Compound; Space group; System; Functional; Remark; Result
gas-phase conversion of SnCl2 to Sn(CH3O)Cl via protonolysis by CH3OH with release of HCl; -; -; ωB97M-V//ωB97X-D3(BJ); -; "enthalpy change of the reaction at 298 K 48.9 kJ/mol; Gibbs free energy change for the reaction at 100 °C and 1 bar 54.6 kJ/mol; Gibbs free energy change for the reaction at 200 °C and 1 bar 56.2 kJ/mol; Gibbs free energy change for the reaction at 300 °C and 1 bar 57.7 kJ/mol; Gibbs free energy change for the reaction at 400 °C and 1 bar 59.1 kJ/mol"
one Mn atom on free-standing monolayer 1T-SnS2 with one S vacancy in the upper face; -; -; RPBE on r²SCAN+rVV10 geometries; "the same calculation in r2SCAN+rVV10 missed its lab check; a lower state that displaces an atom of the sheet isn't counted"; "binding energy at the most stable site, relative to the free atom (positive = bound) 3.78 eV; relative energy of the deepest site (zero: adatom on pristine sheet) -0.95 eV"
amorphous InGaZnO4; -; Zn atom (bonded to 6 O at 2.03 to 2.38 Å), defect-free, quenched sample 7; r²SCAN; "such values missed their lab check; a learned potential made the glass"; "zinc-67 quadrupolar coupling C_Q 21.2 MHz; asymmetry ηQ of the quadrupole coupling tensor 0.77"
zinc-blende InP; F-43m; interstitial P, charge +2, spin 1/2, about C3v symmetry, nucleus: P with 1 P at 2.34 Å and 4 In at 2.63 to 2.75 Å, 2.34 Å from the atom with the most spin, mean of 3 alike; DD-PBE0 on HSE06 geometries; this charge is never the stable one; net unpaired spin inside the atomic Voronoi polyhedron 0.080 electrons
TaN(001)/amorphous SiO2/TaN(001) with an excess of 4.0 O atoms nm⁻²; -; "O atom (bonded to 2 Si at 1.61 to 1.63 Å with an angle of 146°; 5.3 Å into the amorphous SiO2 from the electrode's outer plane) in a stack"; PBEsol ΔSCF on r²SCAN geometries; "atoms' shifts narrowly missed their lab check; one small model of the interface; the oxide's binding energies are probably too high"; XPS binding energy of O 1s with respect to the Fermi level, calibrated to a single experimental line 532.71 eV
Ti_Nb defect 0.7 Å beneath the Si-terminated (10-12) surface of NbSi2; -; -; RPBE on rescaled rev-vdW-DF2 geometries; the same calculation in rev-vdW-DF2 missed its lab check on pure metals; "E_sub (Ti replacing Nb, solid Ti and Nb as references) 0.00 eV; impurity segregation energy, E(this site) − E(same site type 4.1 Å deep) -0.12 eV"
midpoint of the 1/6[11-2](111) slip path in a random fcc Au0.917Ni0.083 alloy; -; local composition same as the bulk alloy (unsegregated); r²SCAN; rough; increase in separation across the fault, along the fault normal 0.09 Å
pristine Cu(111); -; ordered monolayer of the amine C10H6F17N (R-NH2 → RNH2*, R = 1H,1H,2H,2H-perfluorodecyl), molecular coverage 2.6 nm⁻², 1 per periodic cell; BEEF-vdW on rev-vdW-DF2 geometries; "this kind of calculation missed its lab check; such changes were mostly too negative"; work function change upon coating -0.93 eV